Task: estimate the r2SCAN result for monoclinic Mg₂CdCaSe₄ (space group Cm).
Answer: density ρ 3.693 g/cm3, avg. NN distance rNN 2.613 angstrom, cell length a 16.02 angstrom, lattice constant b 4.355 angstrom, cell parameter along the c axis 7.511 angstrom and β (conventional cell) 117.5 °